formula & system & method & remark & result \\
\hline
Hf_Si in TiSi(210) (Si/Ti-terminated, site depth 0.7 Å) & a > c > b & BEEF-vdW on rescaled rev-vdW-DF2 geometries & the same calculation in rev-vdW-DF2 missed its lab check on pure metals & substitutional formation energy E_form (Hf supplied by solid hafnium, Si removed to solid silicon) 2.88 eV; impurity segregation energy, E(this site) − E(same site type 5.0 Å deep) -0.62 eV \\
Ge_Ti defect 5.1 Å beneath the Si/Ti-terminated (0001) surface of Ti₅Si₃ & relaxed Ge position: off-site & BEEF-vdW on rescaled rev-vdW-DF2 geometries & the same calculation in rev-vdW-DF2 missed its lab check on pure metals & substitutional formation energy E_form (Ge supplied by solid germanium, Ti removed to solid titanium) 2.51 eV \\
Zn_Cu in Cu(100) (site depth 1.8 Å) & - & rev-vdW-DF2 & this method missed its lab check on pure metals & substitutional formation energy E_form (Zn supplied by solid zinc, Cu removed to solid copper) -0.20 eV; impurity segregation energy, E(this site) − E(same site type 5.4 Å deep) 0.04 eV \\